DFT results

Compound & Symmetry & Case & Theory & Result \\
\hline
Pd8Al2Sb(100) surface & C2/m, monoclinic & 13.2 Å thick layer & r²SCAN & mean distance to the closest neighbouring atom 2.529 Å; extent of the slab's atomic coordinates along the surface normal 11.71 Å; shortest interatomic distance d_min 2.472 Å \\
CsC2N5 & C2/c, monoclinic & B_{C} (2-fold site), 1 in every 8 substituted & r2SCAN+rVV10 & net spin magnetisation per cell 1 μB; largest local spin magnetic moment μ_spin 0.368 μB \\
TiCo2P2 & P-3m1, trigonal & Fe_{Co}, x_Fe = 25% & r²SCAN & a 3.594 Å; lattice constant c 5.742 Å; average bond length at the dopant site (4 nearest neighbors) 2.161 Å; relative change in mean atomic volume 0.214 % \\
Y6Ge2SnSe3 & P-1, triclinic & P_{Ge}, 1 in every 6 substituted & GGA-PBEsol & DOS near EF (about ±0.4 eV) 0.271 states/eV per atom \\